DFT results

| crystal | system | method | remark | result |
|---|---|---|---|---|
| solid Tb(C5H4SiMe3)3 (C5H4SiMe3 has SMILES C[Si](C)(C)c1cc[cH-]c1) | crystal type: molecular, space group: Pbca, formula units per cell: 8 | r2SCAN+rVV10//rev-vdW-DF2 | the same calculation in rev-vdW-DF2 missed its lab check on differences between like compounds | magnitude of the static lattice energy (vibrations neglected) 154.6 kJ mol⁻¹; estimated sublimation enthalpy ΔH_sub at 298 K (static ΔE_sub − 2RT) 149.7 kJ mol⁻¹ |
| α-cristobalite SiO2(101) with 4.9 single silanols per nm² | band of the O-H stretch of weakly hydrogen-bonded OH bonded to Si (the higher in wavenumber of 2 such; 3 modes per cell) at the reacting site before the step O-H* + Hf(OMe)4 → O-Hf(OMe)3* + MeOH, 1.6 nm² cell | rev-vdW-DF2 | such values missed their lab check in r2SCAN+rVV10 | mean harmonic wavenumber weighted by IR intensity 3622 cm⁻¹ |